Simulation summary

Calculations on carbon substituting for oxygen next to lanthanum substituting for zirconium in baddeleyite (ZrO2) (charge 0, spin 1/2, on the O site with 4 Zr at a mean 2.21 Å, about C1 symmetry, nucleus: Zr with 6 O at 2.02 to 2.39 Å and 1 C at 2.15 Å, 2.15 Å from the atom with the most spin) with r²SCAN on HSE06 geometries (remark: the isotropic part lacks core polarization; in a test radical the isotropic part was over 25% off the all-electron value) yield a ⁹¹Zr anisotropic hyperfine coupling constant b (A∥ = a + 2b) of -1.40 MHz.